Calculated properties

HSE06 run on Ti4Co5Ag(110) (P4/mmm, No. 123), 6.3 Å film (remark: doubtful: it includes the strain energy of another functional's geometry) finished: γ_surf = 2.02 J/m2